Relaxed structures from a DFT study of these cases:
- N on Si's site with added H near the interface of pseudomorphic Si0.75Ge0.25 on Si(001)
- N on Si's site near the interface of pseudomorphic Si0.75Ge0.25 on Si(001)

They can include metastable forms and reference structures, such as a clean host or a free molecule. Learned potentials proposed many of the starting structures, and made any amorphous part.

A periodic cell (Ge30HNSi209, charge +2), relaxed in r2SCAN:
241
Lattice="12.174 0 0 0 12.174 0 0 0 32.9198" pbc="T T T"
Si 7.919 0.58 0.677
Si 11.567 1.829 0.691
Si 3.044 3.009 0.707
Si 6.684 4.259 0.676
Ge 10.344 5.455 0.709
Si 1.832 6.664 0.706
Si 5.476 7.905 0.698
Ge 9.121 9.115 0.706
Ge 0.633 10.289 0.688
Si 4.283 11.541 0.7
Si 6.109 6.084 2.045
Ge 0.017 0.004 2.088
Si 3.669 1.192 2.074
Ge 7.316 2.423 2.078
Si 10.972 3.614 2.101
Si 2.412 4.83 2.058
Si 9.752 7.291 2.114
Si 1.234 8.462 2.106
Si 4.863 9.719 2.081
Si 8.477 10.961 2.081
Ge 4.252 5.483 3.432
Si 7.911 6.693 3.43
Si 1.868 0.594 3.462
Si 5.473 1.784 3.456
Si 9.165 3.014 3.472
Si 0.606 4.26 3.455
Si 11.581 7.881 3.47
Si 3.043 9.122 3.46
Si 6.673 10.341 3.455
Ge 10.307 11.553 3.493
Si 3.616 7.306 4.838
Si 7.298 8.503 4.787
Si 10.975 9.697 4.828
Si 2.468 10.959 4.825
Si 6.091 12.164 4.839
Si 9.723 1.23 4.893
Ge 1.214 2.421 4.866
Ge 4.873 3.614 4.874
Ge 8.535 4.865 4.85
Si 0.007 6.065 4.853
Si 7.887 0.633 6.221
Si 10.382 5.459 6.247
Si 1.824 6.677 6.221
Ge 5.481 7.878 6.2
Ge 9.134 9.074 6.199
Ge 0.617 10.361 6.221
Si 4.26 11.608 6.199
Si 11.537 1.818 6.266
Si 3.032 3.043 6.279
Si 6.709 4.247 6.258
Si 0 0.022 7.646
Si 3.657 1.219 7.623
Si 7.305 2.434 7.623
Si 10.959 3.646 7.638
Si 2.43 4.872 7.624
Si 6.084 6.049 7.626
Si 9.725 7.245 7.619
Si 1.211 8.493 7.585
Ge 4.884 9.778 7.602
Ge 8.54 10.969 7.617
Si 1.831 0.631 8.992
Si 5.475 1.857 8.981
Si 9.125 3.033 8.996
Si 0.611 4.268 8.999
Si 4.261 5.448 8.986
Si 7.904 6.655 8.975
Ge 11.553 7.919 9.003
Ge 3.004 9.147 9
Si 6.708 10.357 9.002
Si 10.372 11.576 9.025
Ge 6.116 0.029 10.383
Si 9.729 1.216 10.376
Si 1.249 2.457 10.365
Si 4.866 3.65 10.387
Si 8.487 4.848 10.36
Si 0.026 6.079 10.389
Ge 3.662 7.272 10.411
Ge 7.318 8.507 10.386
Si 10.953 9.764 10.417
Si 2.379 10.989 10.383
Ge 10.317 5.521 11.737
Si 7.946 0.638 11.794
Ge 11.583 1.812 11.752
Si 3.04 3.066 11.759
Si 6.685 4.27 11.756
Si 1.807 6.688 11.792
Si 5.496 7.886 11.797
Si 9.136 9.172 11.788
Si 0.603 10.356 11.775
Ge 4.22 11.591 11.768
Si 7.316 2.466 13.137
Si 1.237 8.536 13.133
Si 3.607 1.255 13.155
Ge 10.949 3.673 13.189
Si 2.446 4.878 13.152
Si 6.095 6.074 13.168
Si 9.696 7.344 13.153
Ge 4.881 9.724 13.191
Si 8.53 10.984 13.169
Si 0.008 12.151 13.174
Si 1.824 0.597 14.527
Ge 5.466 1.855 14.533
Si 0.64 4.285 14.523
Si 4.256 5.502 14.529
Si 7.9 6.719 14.54
Ge 11.549 7.966 14.515
Si 10.352 11.583 14.533
Si 9.078 3.101 14.551
Si 3.017 9.127 14.555
Si 6.728 10.373 14.56
Ge 9.72 1.255 15.93
Ge 1.229 2.447 15.927
Si 4.867 3.708 15.931
Si 8.496 4.91 15.937
Ge 0.014 6.092 15.939
Si 3.654 7.316 15.914
Si 7.308 8.538 15.921
Si 10.942 9.789 15.933
Si 2.43 10.962 15.91
Si 6.076 12.171 15.924
Si 7.866 0.633 17.299
Si 11.559 1.888 17.33
Si 3.066 3.099 17.305
Si 6.667 4.313 17.311
Si 10.321 5.494 17.305
Si 1.856 6.732 17.311
Si 5.472 7.94 17.279
Si 9.127 9.152 17.288
Si 0.603 10.383 17.279
Si 4.247 11.577 17.281
Si 12.168 0.031 18.644
Si 3.668 1.251 18.634
Si 8.49 10.975 18.64
Si 7.287 2.468 18.653
Si 10.962 3.711 18.709
Si 2.439 4.91 18.682
Si 6.048 6.135 18.69
Si 9.736 7.324 18.659
Si 1.216 8.557 18.653
Si 4.858 9.752 18.654
Si 1.818 0.689 19.972
Si 5.471 1.853 20.023
Si 9.114 3.072 20.014
Si 7.904 6.723 20.014
Si 11.568 7.945 20.016
Si 3.028 9.162 20.025
Si 6.683 10.363 20.017
Si 10.319 11.622 19.973
Si 0.627 4.358 20.074
Si 4.212 5.537 20.085
Si 10.911 9.778 21.324
Si 2.439 11.026 21.326
Si 6.073 0.011 21.378
Si 9.717 1.239 21.37
Si 1.213 2.481 21.375
Si 4.864 3.681 21.386
Si 8.511 4.892 21.372
Si 7.307 8.538 21.38
Si 0.023 6.196 21.481
Si 3.588 7.379 21.482
Si 0.513 10.62 22.529
Si 7.9 0.609 22.733
Si 11.543 1.884 22.707
Si 3.04 3.067 22.735
Si 6.701 4.267 22.74
Si 10.342 5.494 22.727
Si 5.492 7.917 22.74
Si 9.138 9.147 22.733
Si 4.237 11.577 22.733
Si 1.8 6.801 22.991
H 1.074 8.957 23.775
Si 12.126 0.056 24.08
Si 3.636 1.226 24.095
Si 7.303 2.432 24.093
Si 10.957 3.678 24.1
Si 2.46 4.865 24.15
Si 6.141 6.1 24.101
Si 9.869 7.343 24.077
Si 4.747 9.691 24.075
Si 8.47 10.942 24.092
N 1.35 8.137 24.383
Si 1.809 0.577 25.434
Si 5.479 1.802 25.448
Si 9.138 3.026 25.45
Si 8.005 6.708 25.446
Si 11.828 7.853 25.387
Si 2.872 8.923 25.383
Si 6.616 10.306 25.44
Si 10.325 11.54 25.435
Si 0.628 4.211 25.473
Si 4.323 5.441 25.471
Si 11.055 9.696 26.726
Si 2.372 10.855 26.726
Si 9.74 1.192 26.811
Si 1.223 2.383 26.827
Si 4.891 3.611 26.825
Si 8.54 4.854 26.806
Si 0.054 6.039 26.827
Si 3.652 7.236 26.82
Si 7.317 8.504 26.792
Si 6.073 12.14 26.8
Si 9.186 9.093 28.101
Si 4.228 11.489 28.106
Si 7.908 0.577 28.157
Si 11.564 1.798 28.178
Si 3.054 3.007 28.172
Si 6.713 4.235 28.171
Si 10.361 5.464 28.161
Si 1.852 6.647 28.208
Si 5.491 7.891 28.15
Si 0.612 10.326 28.178
Si 3.643 1.155 29.499
Si 7.308 2.4 29.526
Si 10.968 3.634 29.531
Si 6.08 6.059 29.519
Si 9.746 7.286 29.511
Si 1.23 8.495 29.532
Si 4.874 9.706 29.506
Si 8.558 10.921 29.489
Si 0.006 12.151 29.535
Si 2.45 4.82 29.553
Si 1.833 0.58 30.891
Si 5.472 1.781 30.872
Si 9.132 3.019 30.884
Si 0.618 4.233 30.901
Si 4.27 5.448 30.903
Si 7.909 6.679 30.867
Si 11.568 7.886 30.877
Si 3.063 9.099 30.887
Si 6.713 10.318 30.851
Si 10.354 11.545 30.883
Si 8.5 4.847 32.226
Si 0.021 6.074 32.245
Si 7.28 8.494 32.229
Si 10.958 9.712 32.221
Si 2.48 10.934 32.238
Si 6.104 12.139 32.235
Si 9.749 1.197 32.252
Si 1.225 2.406 32.258
Si 4.863 3.61 32.251
Si 3.656 7.277 32.265

A periodic cell (Ge30HNSi209), relaxed in r2SCAN:
241
Lattice="12.174 0 0 0 12.174 0 0 0 32.9198" pbc="T T T"
Si 7.907 0.629 0.674
Si 11.554 1.88 0.688
Si 3.031 3.061 0.709
Si 6.673 4.31 0.679
Ge 10.325 5.501 0.698
Si 1.821 6.709 0.705
Si 5.466 7.948 0.699
Ge 9.112 9.156 0.705
Ge 0.622 10.332 0.688
Si 4.265 11.588 0.71
Si 6.1 6.128 2.05
Ge 0.005 0.048 2.083
Si 3.653 1.238 2.076
Ge 7.3 2.466 2.077
Si 10.955 3.659 2.097
Si 2.4 4.875 2.062
Si 9.742 7.33 2.113
Si 1.224 8.502 2.106
Si 4.854 9.759 2.083
Si 8.468 11.003 2.076
Ge 4.246 5.513 3.438
Si 7.906 6.723 3.435
Si 1.859 0.625 3.464
Si 5.464 1.813 3.459
Si 9.156 3.044 3.473
Si 0.594 4.291 3.456
Si 11.575 7.908 3.473
Si 3.038 9.15 3.464
Si 6.67 10.37 3.456
Ge 10.302 11.581 3.493
Si 6.085 0.016 4.838
Si 3.61 7.332 4.842
Si 7.293 8.53 4.789
Si 10.969 9.721 4.828
Si 2.463 10.986 4.824
Si 9.716 1.255 4.891
Ge 1.204 2.448 4.867
Ge 4.865 3.639 4.876
Ge 8.528 4.889 4.853
Si 0 6.09 4.857
Si 7.887 0.644 6.225
Si 1.822 6.687 6.226
Ge 5.481 7.89 6.207
Ge 9.134 9.084 6.205
Ge 0.619 10.371 6.223
Si 4.261 11.619 6.202
Si 11.533 1.829 6.271
Si 3.028 3.055 6.284
Si 6.705 4.257 6.264
Si 10.38 5.469 6.253
Si 0 0.029 7.644
Si 3.656 1.227 7.621
Si 7.303 2.441 7.624
Si 10.958 3.652 7.643
Si 2.429 4.88 7.628
Si 6.08 6.055 7.628
Si 9.721 7.25 7.622
Si 1.209 8.5 7.586
Ge 4.882 9.788 7.603
Ge 8.537 10.977 7.617
Si 1.837 0.623 8.993
Si 5.478 1.849 8.985
Si 9.128 3.025 9.002
Si 0.617 4.26 9.008
Si 4.264 5.44 8.995
Si 7.906 6.643 8.98
Ge 11.557 7.908 9.007
Ge 3.009 9.137 9.004
Si 6.712 10.349 9.006
Si 10.378 11.569 9.026
Ge 6.12 0.019 10.382
Si 9.736 1.204 10.373
Si 1.26 2.443 10.366
Si 4.87 3.638 10.39
Si 8.489 4.836 10.363
Si 0.028 6.067 10.392
Ge 3.661 7.261 10.416
Ge 7.314 8.493 10.383
Si 10.954 9.753 10.414
Si 2.382 10.977 10.379
Ge 11.599 1.78 11.749
Ge 10.325 5.492 11.745
Si 7.957 0.613 11.794
Si 3.054 3.037 11.771
Si 6.693 4.241 11.764
Si 1.814 6.656 11.802
Si 5.502 7.857 11.806
Si 9.14 9.143 11.782
Si 0.613 10.325 11.772
Ge 4.228 11.561 11.769
Si 7.331 2.435 13.138
Si 9.701 7.32 13.149
Si 1.244 8.506 13.133
Si 3.625 1.218 13.161
Ge 10.967 3.638 13.182
Si 2.453 4.844 13.163
Si 6.097 6.042 13.174
Ge 4.886 9.696 13.194
Si 8.532 10.95 13.158
Si 0.017 12.114 13.166
Si 1.836 0.545 14.524
Ge 5.494 1.797 14.543
Si 9.11 3.045 14.544
Si 0.654 4.231 14.537
Si 4.268 5.445 14.548
Si 7.912 6.682 14.539
Ge 11.56 7.92 14.518
Si 10.36 11.524 14.519
Si 3.027 9.081 14.561
Si 6.74 10.336 14.564
Ge 9.727 1.182 15.912
Ge 1.235 2.381 15.927
Si 4.877 3.637 15.941
Si 8.532 4.863 15.908
Ge 0.025 6.048 15.939
Si 3.664 7.269 15.919
Si 7.321 8.503 15.921
Si 10.955 9.744 15.933
Si 2.439 10.915 15.913
Si 6.105 12.122 15.954
Si 7.915 0.555 17.337
Si 11.561 1.776 17.316
Si 3.077 2.993 17.322
Si 6.722 4.235 17.271
Si 10.336 5.442 17.31
Si 1.87 6.67 17.319
Si 5.49 7.891 17.28
Si 9.145 9.102 17.296
Si 0.617 10.32 17.289
Si 4.26 11.521 17.289
Si 10.95 3.603 18.645
Si 6.117 6.055 18.625
Si 3.65 1.148 18.69
Si 7.313 2.411 18.654
Si 2.455 4.824 18.656
Si 9.758 7.287 18.67
Si 1.232 8.5 18.664
Si 4.867 9.707 18.662
Si 8.56 10.905 18.702
Si 0.01 12.127 18.675
Si 5.489 1.796 20.015
Si 9.136 3.016 20.025
Si 0.61 4.197 19.98
Si 4.303 5.434 19.978
Si 7.918 6.679 20.014
Si 11.594 7.871 20.04
Si 3.051 9.084 20.043
Si 6.7 10.318 20.018
Si 1.813 0.516 20.075
Si 10.407 11.503 20.085
Si 0.05 6.013 21.339
Si 3.667 7.22 21.336
Si 9.747 1.188 21.386
Si 1.228 2.394 21.37
Si 4.887 3.626 21.366
Si 8.543 4.862 21.381
Si 7.29 8.499 21.384
Si 6.094 12.149 21.372
Si 11.033 9.666 21.491
Si 2.408 10.846 21.488
Si 7.907 0.601 22.738
Si 11.569 1.822 22.734
Si 3.062 2.998 22.718
Si 6.706 4.26 22.727
Si 10.391 5.489 22.716
Si 1.867 6.598 22.653
Si 5.446 7.89 22.722
Si 9.115 9.129 22.735
Si 4.265 11.547 22.733
Si 0.632 10.259 23.017
H 1.352 8.108 23.782
Si 2.472 4.838 24.028
Si 3.648 1.194 24.089
Si 7.305 2.439 24.09
Si 10.973 3.667 24.091
Si 6.132 6.104 24.085
Si 9.875 7.364 24.075
Si 4.722 9.691 24.076
Si 8.462 10.944 24.1
Si 12.139 0.027 24.151
N 1.061 8.975 24.424
Si 5.464 1.848 25.442
Si 9.13 3.077 25.442
Si 0.64 4.319 25.418
Si 4.261 5.507 25.412
Si 7.993 6.743 25.428
Si 11.743 8.16 25.383
Si 2.748 9.216 25.381
Si 6.591 10.335 25.438
Si 1.801 0.679 25.471
Si 10.278 11.615 25.474
Si 0.058 6.213 26.711
Si 3.542 7.363 26.702
Si 6.059 0.017 26.799
Si 9.71 1.271 26.828
Si 1.208 2.512 26.817
Si 4.862 3.691 26.793
Si 8.528 4.909 26.794
Si 7.29 8.542 26.785
Si 10.946 9.822 26.827
Si 2.375 11.026 26.824
Si 6.688 4.297 28.149
Si 10.377 5.563 28.093
Si 5.411 7.954 28.081
Si 7.882 0.638 28.166
Si 11.557 1.877 28.169
Si 3.046 3.086 28.169
Si 1.822 6.731 28.167
Si 9.109 9.162 28.155
Si 0.581 10.414 28.206
Si 4.238 11.59 28.162
Si 3.637 1.251 29.525
Si 7.282 2.471 29.521
Si 10.961 3.729 29.496
Si 2.43 4.907 29.527
Si 6.035 6.131 29.477
Si 9.727 7.336 29.503
Si 1.208 8.562 29.525
Si 4.855 9.756 29.499
Si 8.512 10.993 29.522
Si 12.16 0.064 29.553
Si 7.875 6.732 30.84
Si 1.822 0.648 30.902
Si 5.463 1.857 30.893
Si 9.123 3.092 30.857
Si 0.607 4.301 30.884
Si 4.249 5.514 30.89
Si 11.55 7.941 30.87
Si 3.044 9.154 30.882
Si 6.678 10.371 30.869
Si 10.332 11.611 30.89
Si 6.077 0.022 32.245
Si 9.731 1.267 32.244
Si 8.473 4.904 32.211
Si 0.007 6.129 32.24
Si 7.267 8.54 32.225
Si 10.943 9.767 32.217
Si 2.466 10.989 32.237
Si 1.21 2.475 32.255
Si 4.846 3.683 32.256
Si 3.641 7.333 32.262

A periodic cell (Ge30HNSi209, charge +1, net moment 1 μB), relaxed in r2SCAN:
241
Lattice="12.174 0 0 0 12.174 0 0 0 32.9198" pbc="T T T"
Si 7.923 0.573 0.677
Si 11.573 1.822 0.69
Si 3.051 3.004 0.705
Si 6.69 4.254 0.675
Ge 10.351 5.449 0.709
Si 1.837 6.66 0.703
Si 5.48 7.902 0.696
Ge 9.126 9.11 0.704
Ge 0.639 10.283 0.684
Si 4.29 11.536 0.695
Si 6.111 6.083 2.043
Ge 0.02 0 2.087
Si 3.673 1.189 2.071
Ge 7.319 2.421 2.077
Si 10.976 3.611 2.101
Si 2.415 4.828 2.056
Si 9.753 7.288 2.114
Si 1.236 8.459 2.104
Si 4.865 9.717 2.08
Si 8.478 10.957 2.082
Ge 4.257 5.482 3.434
Si 7.915 6.692 3.432
Si 1.874 0.592 3.461
Si 5.478 1.783 3.457
Si 9.17 3.013 3.473
Si 0.611 4.259 3.456
Si 11.585 7.879 3.471
Si 3.047 9.121 3.461
Si 6.676 10.338 3.458
Ge 10.311 11.551 3.493
Si 3.616 7.309 4.84
Si 7.297 8.505 4.79
Si 10.975 9.698 4.829
Si 2.47 10.962 4.826
Si 6.092 12.167 4.84
Si 9.724 1.232 4.893
Ge 1.216 2.422 4.866
Ge 4.874 3.616 4.875
Ge 8.535 4.867 4.852
Si 0.008 6.066 4.855
Si 7.891 0.635 6.224
Si 1.826 6.679 6.225
Ge 5.483 7.879 6.206
Ge 9.137 9.075 6.204
Ge 0.622 10.362 6.223
Si 4.264 11.61 6.203
Si 11.539 1.819 6.269
Si 3.034 3.044 6.282
Si 6.711 4.248 6.263
Si 10.385 5.46 6.251
Si -0.001 0.026 7.647
Si 3.655 1.224 7.625
Si 7.304 2.439 7.626
Si 10.958 3.65 7.641
Si 2.428 4.877 7.626
Si 6.081 6.054 7.629
Si 9.722 7.249 7.622
Si 1.209 8.5 7.588
Ge 4.882 9.785 7.604
Ge 8.538 10.976 7.619
Si 1.831 0.634 8.996
Si 5.476 1.859 8.986
Si 9.126 3.035 9.002
Si 0.611 4.271 9.004
Si 4.261 5.45 8.991
Si 7.905 6.655 8.981
Ge 11.555 7.921 9.007
Ge 3.007 9.15 9.006
Si 6.711 10.36 9.006
Si 10.375 11.58 9.03
Ge 6.113 0.036 10.386
Si 9.727 1.222 10.38
Si 1.243 2.463 10.368
Si 4.863 3.655 10.389
Si 8.484 4.854 10.363
Si 0.022 6.086 10.391
Ge 3.658 7.279 10.413
Ge 7.315 8.515 10.385
Si 10.95 9.771 10.421
Si 2.375 10.996 10.384
Ge 10.316 5.525 11.744
Si 7.946 0.642 11.8
Ge 11.582 1.815 11.76
Si 3.037 3.071 11.763
Si 6.683 4.271 11.761
Si 1.806 6.691 11.796
Si 5.498 7.89 11.798
Si 9.136 9.176 11.793
Si 0.604 10.359 11.78
Ge 4.219 11.593 11.773
Si 7.309 2.473 13.14
Si 1.234 8.544 13.136
Si 3.599 1.263 13.155
Ge 10.941 3.684 13.194
Si 2.44 4.887 13.155
Si 6.092 6.084 13.165
Si 9.692 7.354 13.157
Ge 4.876 9.729 13.192
Si 8.525 10.992 13.172
Si 0.003 12.157 13.179
Si 1.822 0.602 14.534
Ge 5.459 1.859 14.534
Si 0.64 4.288 14.529
Si 4.257 5.511 14.528
Si 7.899 6.723 14.544
Ge 11.55 7.969 14.522
Si 10.349 11.589 14.541
Si 9.073 3.106 14.558
Si 3.016 9.13 14.561
Si 6.726 10.376 14.565
Si 6.061 0.005 15.922
Ge 9.712 1.267 15.932
Ge 1.224 2.458 15.928
Si 4.862 3.724 15.925
Si 8.489 4.92 15.945
Ge 0.01 6.101 15.944
Si 3.649 7.323 15.919
Si 7.304 8.543 15.926
Si 10.937 9.797 15.938
Si 2.425 10.968 15.914
Si 7.852 0.638 17.293
Si 11.556 1.898 17.335
Si 3.071 3.113 17.303
Si 6.659 4.32 17.318
Si 10.319 5.5 17.314
Si 1.855 6.738 17.322
Si 5.469 7.944 17.288
Si 9.125 9.155 17.296
Si 0.601 10.389 17.287
Si 4.243 11.578 17.291
Si 12.159 0.05 18.638
Si 3.665 1.272 18.621
Si 8.473 10.992 18.628
Si 7.278 2.474 18.655
Si 10.962 3.726 18.717
Si 2.434 4.919 18.69
Si 6.033 6.142 18.704
Si 9.738 7.333 18.672
Si 1.21 8.565 18.664
Si 4.848 9.753 18.67
Si 1.825 0.708 19.956
Si 5.467 1.853 20.027
Si 9.11 3.078 20.015
Si 7.901 6.725 20.02
Si 11.568 7.957 20.039
Si 3.021 9.167 20.049
Si 6.684 10.363 20.024
Si 10.296 11.632 19.953
Si 0.627 4.382 20.094
Si 4.197 5.55 20.11
Si 10.89 9.825 21.293
Si 2.428 11.07 21.295
Si 6.062 0.008 21.386
Si 9.71 1.25 21.364
Si 1.21 2.493 21.37
Si 4.859 3.681 21.392
Si 8.51 4.898 21.377
Si 7.309 8.54 21.391
Si 0.045 6.224 21.52
Si 3.551 7.383 21.528
Si 0.521 10.594 22.54
Si 7.902 0.604 22.732
Si 11.537 1.899 22.707
Si 3.044 3.04 22.74
Si 6.704 4.263 22.743
Si 10.345 5.505 22.73
Si 5.491 7.91 22.743
Si 9.157 9.146 22.732
Si 4.225 11.551 22.732
Si 1.788 6.832 23.113
H 0.908 9.445 23.372
Si 12.112 0.086 24.054
Si 3.634 1.2 24.095
Si 7.304 2.426 24.094
Si 10.959 3.69 24.096
Si 2.473 4.836 24.143
Si 6.152 6.097 24.107
Si 9.92 7.359 24.087
Si 4.7 9.658 24.085
Si 8.462 10.933 24.09
N 1.427 7.899 24.558
Si 1.8 0.547 25.427
Si 5.48 1.784 25.446
Si 9.147 3.016 25.446
Si 8.037 6.707 25.437
Si 11.953 7.817 25.356
Si 2.796 8.821 25.355
Si 6.599 10.283 25.429
Si 10.337 11.523 25.423
Si 0.64 4.197 25.476
Si 4.331 5.429 25.476
Si 11.088 9.661 26.688
Si 2.369 10.802 26.69
Si 9.745 1.174 26.802
Si 1.225 2.361 26.82
Si 4.895 3.596 26.823
Si 8.546 4.846 26.803
Si 0.043 6.016 26.839
Si 3.677 7.228 26.833
Si 7.327 8.493 26.786
Si 6.073 12.121 26.794
Si 7.913 0.561 28.148
Si 9.213 9.08 28.075
Si 4.219 11.462 28.083
Si 11.568 1.782 28.175
Si 3.056 2.992 28.167
Si 6.721 4.221 28.167
Si 10.365 5.438 28.172
Si 1.861 6.627 28.201
Si 5.513 7.871 28.157
Si 0.617 10.314 28.166
Si 3.646 1.134 29.485
Si 7.315 2.386 29.52
Si 10.968 3.613 29.537
Si 6.093 6.043 29.524
Si 9.751 7.277 29.502
Si 1.235 8.482 29.521
Si 4.881 9.695 29.498
Si 8.571 10.903 29.474
Si 0.012 12.136 29.529
Si 2.455 4.808 29.551
Si 6.724 10.31 30.84
Si 1.839 0.57 30.885
Si 5.475 1.768 30.862
Si 9.135 3.002 30.888
Si 0.624 4.221 30.9
Si 4.277 5.437 30.901
Si 7.921 6.67 30.868
Si 11.576 7.877 30.869
Si 3.069 9.089 30.878
Si 10.36 11.535 30.877
Si 4.869 3.6 32.246
Si 8.506 4.839 32.226
Si 0.025 6.067 32.241
Si 7.283 8.489 32.224
Si 10.961 9.704 32.216
Si 2.485 10.925 32.232
Si 6.111 12.131 32.228
Si 9.753 1.184 32.254
Si 1.231 2.397 32.256
Si 3.659 7.27 32.259
